First-principles data

| Formula | System | Method | Remark | N↑ − N↓ in the atom's Voronoi cell [electrons] |
|---|---|---|---|---|
| ferroelectric orthorhombic hafnium(IV) oxide | Si-N pair (SiHf–NO), charge 0, spin 1/2, on the O site with 3 Hf at a mean 2.10 Å, about C1 symmetry, nucleus: Hf with 6 O at 2.10 to 2.22 Å and 1 N at 2.24 Å, 2.24 Å from the atom with the most spin | r2SCAN on HSE06 geometries | this charge is never the stable one; the electron may be partly the host's own | -0.005 |